Computed values

crystal, space group, system, functional, cleaving energy [J m-2]
monoclinic Hf3SnSe8, P2/m, "atomically thin sheet, 2 layers", PET-MAD-S 1.6+D3(BJ) (machine-learned potential), 0.34